Calculated properties

Formula & Case & Theory & Remark & Result \\
\hline
amorphous Ga-Zn-O with Ga:Zn = 1:5 & O atom (neighbours Zn at 1.87 Å (which has 4 O), Ga at 1.87 Å (3 O), Zn at 1.91 Å (4 O); 2.42 Å from the defect) at an O vacancy (charge 0; the missing O was bonded to 1 Ga and 3 Zn; nearest metals Ga at 1.5 Å, Zn at 1.6 Å, Zn at 2.7 Å, Zn at 2.8 Å and Zn at 3.1 Å), 1 eV line broadening, absolute energy scale set by the measured peak of ZnO & r2SCAN with half a core hole & not checked against measurements; a learned potential made the glass & σ$_{peak}$ (O K-edge absorption, 1st of 3 peaks) 1.14 Mb; σ$_{peak}$ (O K-edge, 2nd of 3 peaks) 0.92 Mb; maximum cross-section of the 3rd of 3 peaks in the O K-edge absorption spectrum 0.68 Mb \\
InGaZnO$_{4}$ (amorphous, low density, 5.24 g/cm³) & O atom (neighbours Zn at 1.88 Å (which has 3 O), Zn at 2.00 Å (4 O), Zn at 2.03 Å (4 O), Zn at 2.06 Å (5 O)), melt-quench model no. 5, without defects, 1 eV smearing, energy calibration from the experimental ZnO peak position & LAK with a full core hole on r2SCAN geometries & not checked against measurements; a learned potential made the glass & σ$_{peak}$ (O K-edge absorption, 1st of 4 peaks) 0.86 Mb; σ$_{peak}$ (O K-edge, 2nd of 4 peaks) 0.74 Mb; maximum cross-section of the 3rd of 4 peaks in the O K-edge absorption spectrum 0.78 Mb; photoabsorption cross-section σ at O K-edge peak 4 of 4 0.45 Mb \\
amorphous 1:4:1 indium-gallium-zinc oxide & O atom (neighbours Ga at 1.89 Å (which has 4 O), Ga at 1.98 Å (4 O), Ga at 1.98 Å (4 O), In at 2.57 Å (5 O); 2.51 Å from the defect) at an O vacancy (charge +2; the missing O was bonded to 2 In and 1 Ga; nearest metals Ga at 2.2 Å, In at 2.5 Å, In at 2.6 Å, Ga at 3.1 Å and In at 3.4 Å), 1 eV line broadening, absolute energy scale set by the measured peak of ZnO & r2SCAN with a full core hole & not checked against measurements; a learned potential made the glass & σ$_{peak}$ (O K-edge absorption, 1st of 2 peaks) 1.34 Mb; σ$_{peak}$ (O K-edge, 2nd of 2 peaks) 1.09 Mb \\